Calculated properties

| crystal | symmetry | system | method | remark | E_surf with the bulk solid and H2 molecules as reference states [J/m²] |
|---|---|---|---|---|---|
| C(111) slab | Fd-3m, no. 227 | 10.3 Å film, hydrogen-capped | AM05 | doubtful: it includes the strain energy of another functional's geometry | -0.772 |
| diamond cubic Si(110) slab | Fd-3m, no. 227 | 7.7 Å film, hydrogen-capped | PET-MAD-S 1.6 (machine-learned potential) | - | 0.239 |
| β-SiC(110) slab | - | 7.8 Å film, hydrogen-capped | PET-MAD-S 1.6+D3(BJ) (machine-learned potential) | - | 0.269 |
| ordered Ge0.125Si0.875(010) slab | Cmm2, no. 35 | 19.0 Å film, hydrogen-capped | PBEsol | doubtful: it includes the strain energy of another functional's geometry | 0.441 |
| SnGe2(100) slab | C2/m, no. 12 | 18.9 Å film, hydrogen-capped | PBE+D3(BJ) | doubtful: it includes the strain energy of another functional's geometry | 0.630 |
| SnSi5(11-20) slab | P3m1, no. 156 | 8.0 Å film, hydrogen-capped | PET-OMAD-S (machine-learned potential) | - | 0.096 |
| hexagonal diamond Sn(10-10) slab | P6_3/mmc, no. 194 | 8.0 Å film, hydrogen-capped | PET-MAD-S 1.6 (machine-learned potential) | - | 0.496 |
| ordered Ge0.25Si0.75(11-20) slab | R3m, no. 160 | 3.9 Å film, hydrogen-capped | BLYP | doubtful: it includes the strain energy of another functional's geometry | -0.035 |
| ordered Sn0.5Ge0.5(110) slab | F-43m, no. 216 | 6.6 Å film, hydrogen-capped | PBE | - | 0.406 |
| SnSi2Ge3(100) slab | I-4m2, no. 119 | 4.0 Å film, hydrogen-capped | optB86b-vdW | doubtful: it includes the strain energy of another functional's geometry | 0.437 |
| ordered Ge0.75Si0.25(11-20) slab | P3m1, no. 156 | 10.0 Å film, hydrogen-capped | PET-OMAD-S (machine-learned potential) | - | 0.273 |
| diamond-cubic Ge | Fd-3m | (001) surface, 13.0 Å film, hydrogen-capped | r2SCAN | doubtful: it includes the strain energy of another functional's geometry | 0.625 |
| zinc-blende Si0.5Ge0.5(110) slab | F-43m, no. 216 | 15.8 Å film, hydrogen-capped | PBE | - | 0.224 |
| Si3GeSn2(100) slab | I-4m2, no. 119 | 8.3 Å film, hydrogen-capped | PW91 | doubtful: it includes the strain energy of another functional's geometry | 0.139 |
| Ge2Si(100) slab | C2/m, no. 12 | 11.9 Å film, hydrogen-capped | PBEsol | - | 0.285 |
| ordered Sn0.4Ge0.6(100) slab | C2/m, no. 12 | 18.7 Å film, hydrogen-capped | vdW-DF-C09 | doubtful: it includes the strain energy of another functional's geometry | 0.443 |